CuPN2 (space group I-42d), Te substituting for P, 1 in 8
functional: r²SCAN
net spin moment of the cell: 1 μB
largest spin moment on one atom: 0.143 μB

KCdSbCl6 (space group P312, #149), neutral H interstitial (H_i), periodic cell with 27 atoms
functional: r²SCAN
net spin moment of the cell: 1 μB
largest spin moment on one atom: 0.423 μB

LaPS (space group Pnma, #62), Si on the P site (Si_P), 12.5% Si substitution
functional: PBEsol
remark: doubtful
net spin moment of the cell: 0.250 μB
largest spin moment on one atom: 0.044 μB

BeZnSn2As4 (space group I-4), Bi substituting for Sn (site 1 of 2), 1 in 10
functional: r²SCAN
net spin moment of the cell: 1 μB
largest spin moment on one atom: 0.099 μB

TiGeO4 (space group Pmc21, #26), N on the O site (N_O) (next to 2 Ge and 1 Ti), substituted fraction x = 1/16
functional: LDA
net spin moment of the cell: 0.999 μB
largest spin moment on one atom: 0.511 μB

RbKPb2I6 (space group R3, #146), Se on the I site (Se_I) (site 1 of 2), substituted fraction x = 1/18
functional: vdW-DF-C09
remark: doubtful: the moment doesn't fit the electron count, so bands are partly filled on this k-mesh
net spin moment of the cell: 0.778 μB
largest spin moment on one atom: 0.404 μB

Cd6S4SeTe (space group P3m1, #156), neutral missing Cd atom (V_Cd) (site 1 of 6), periodic cell with 36 atoms
functional: r2SCAN+D3(BJ)-ATM
remark: doubtful: the moment doesn't fit the electron count, so bands are partly filled on this k-mesh
net spin moment of the cell: 1.039 μB
largest spin moment on one atom: 0.239 μB

Ba3W2O9 (space group R-3m, #166), Sc on the Ba site (Sc_Ba) (site 2 of 2), substituted fraction x = 1/6
functional: HSE06
remark: doubtful
net spin moment of the cell: 1 μB

Zn4SSeTe2 (space group Pmm2, #25), neutral antisite Te on the Zn sublattice (Te_Zn) (next to 2 Se and 2 Te), periodic cell with 32 atoms
functional: r²SCAN
net spin moment of the cell: 2 μB
largest spin moment on one atom: 0.634 μB

GaAl5As2Sb4 (space group P3m1, #156), Zn on the Ga site (Zn_Ga), substituted fraction x = 1/4
functional: SCAN
remark: doubtful: the moment doesn't fit the electron count, so bands are partly filled on this k-mesh
net spin moment of the cell: 0.556 μB
largest spin moment on one atom: 0.048 μB

BaCu2O2 (space group I41/amd, #141), Rh on the Cu site (Rh_Cu), substituted fraction x = 1/12
functional: LDA
net spin moment of the cell: 1.919 μB
largest spin moment on one atom: 1.127 μB

Na2ThP2 (space group P-3m1, #164), Si on the P site (Si_P), substituted fraction x = 1/18
functional: LDA
net spin moment of the cell: 0.995 μB
largest spin moment on one atom: 0.144 μB